formula; symmetry; system; method; remark; result
Sr2CoCuP2; P-6m2; -; DFT (r2SCAN); -; "mean density of states in a window of roughly ±0.2 eV centred on EF 0.546 states/eV per atom; spin polarization near the Fermi level -68.09 %"
Pd2Al; Pnma; (100) surface, 8.1 Å film; hybrid DFT (HSE06); doubtful: it includes the strain energy of another functional's geometry; surface energy 1.65 J m⁻²
Zr3V2Ag; P4/mmm; -; HISS; -; computed band-gap energy 0.00 eV
stannite-type Cu2CdSiTe4; -; Ge_Cd defect, 1 of 4 replaced; SG4; -; ΔE_sub 1.33 eV
cubic BaSrNiMoO6; F-43m; -; DFT (PBEsol); doubtful; effective mass of electrons 0.58 m_0
tetragonal Hf5N4(100) slab; I4/m; d_slab = 10.6 Å; DFT (r2SCAN); -; "average nearest-neighbor distance 2.157 Å; slab thickness between the outermost nuclei 9.877 Å; separation of the closest pair of atoms 2.069 Å"
cubic LaIrGe(001) slab; P2_13; d_slab = 6.5 Å; hybrid DFT (HSE06); -; work function φ 3.47 eV
monoclinic Sb7PS12; Pm; -; r²SCAN+D3(BJ); -; ΔHf -0.33 eV per atom
hexagonal Ta2WMoP4(11-20) slab; P-6m2; d_slab = 4.9 Å; DFT (PBEsol); -; surface energy 2.50 J m⁻²
tetragonal MgMo2Si2(100) slab; P4/mbm; d_slab = 9.9 Å; DFT (r2SCAN); -; surface energy 2.62 J m⁻²
trigonal CrV2MoN4(11-20) slab; P3m1; d_slab = 4.1 Å; DFT (r2SCAN); -; mean density of states in a window of roughly ±0.2 eV centred on EF 0.693 states/eV per atom
monoclinic FeTa2S6; C2/m; neutral Vac_Ta defect, 27-atom supercell, referenced to the pure elements; DFT-LDA; doubtful: it includes the strain energy of another functional's geometry; energy of formation 5.96 eV
rock-salt yttrium monoselenide; -; -; DFT-LDA; -; "mean density of states in a window of roughly ±0.2 eV centred on EF 0.500 states/eV per atom; Fermi-surface average of vF 8.435 10⁵ m/s"
hexagonal SrCd6Ag4; P-6m2; -; DFT (PBEsol); -; cell volume per atom 21.6 Å^3/atom
monoclinic Zr2N2O; C2/m; neutral Vac_Zr defect (5-fold site), 30-atom supercell, referenced to the pure elements; r²SCAN+rVV10; -; energy of formation 10.97 eV
tetragonal UAsSb; P4/nmm; neutral Sb_As defect, cell size N_atoms = 24; DFT (r2SCAN); -; "mean density of states in a window of roughly ±0.4 eV centred on EF 1.057 states/eV per atom; spin polarization near the Fermi level -15.38 %; maximum local spin moment 2.063 μB"
tetragonal WCr2PtN; P4/mmm; -; DFT (r2SCAN); -; "mean density of states in a window of roughly ±0.4 eV centred on EF 0.728 states/eV per atom; maximum local spin moment 2.137 μB"
V2CoNiSi2; R-3m; -; DFT (PBEsol); -; "mean density of states in a window of roughly ±0.2 eV centred on EF 0.929 states/eV per atom; spin polarization near the Fermi level 48.76 %; Hill-averaged shear modulus GH 59.74 GPa; Young's modulus (Voigt–Reuss–Hill average) 161.7 GPa; elastic stiffness coefficient c11 246.5 GPa; elastic stiffness coefficient c12 152.5 GPa"
hexagonal YAg6Al4; P-6m2; neutral Vac_Al defect (10-fold site), cell size N_atoms = 33; DFT-LDA; -; mean density of states in a window of roughly ±0.4 eV centred on EF 0.406 states/eV per atom
hexagonal ScRh6P4; P-6; -; optB88-vdW; -; mean density of states in a window of roughly ±0.4 eV centred on EF 0.478 states/eV per atom
tetragonal Sr5Cu2O8; I4/mmm; Ca_Sr defect (site 2 of 2), 1 of 15 replaced; hybrid DFT (HSE06); -; "length of lattice vector a 8.053 Å; cell parameter along the c axis 6.479 Å; average bond length at the dopant site (8 nearest neighbors) 2.551 Å; lattice volume change on a per-atom basis -0.865 %"
Hf2TiSiGe; Pmc21; -; DFT (r2SCAN); -; "mean density of states in a window of roughly ±0.4 eV centred on EF 0.711 states/eV per atom; Hill-averaged shear modulus GH 103.5 GPa; Young's modulus (Voigt–Reuss–Hill average) 252.4 GPa; ΔH_mix relative to Hf2TiSi2 (P4/mbm) and Hf2TiGe2 (P4/mbm) 1.160 meV/atom; Poisson's ratio (Hill) 0.219; aggregate compressional wave velocity VP 5.476 km/s"
hexagonal Nb2Ni3Al; P6_3/mmc; -; MACE-MPA-0 (machine-learned potential); -; "Hill-averaged shear modulus GH 74.24 GPa; Young's modulus (Voigt–Reuss–Hill average) 195.1 GPa; elastic stiffness coefficient c11 289.7 GPa; elastic stiffness coefficient c12 101.0 GPa; elastic stiffness coefficient c13 130.0 GPa; elastic stiffness coefficient c33 271.6 GPa"
orthorhombic Zr3GeN; Cmcm; Hf_Zr defect (14-fold site), 1 of 18 replaced; mBEEF; -; mean density of states in a window of roughly ±0.4 eV centred on EF 0.443 states/eV per atom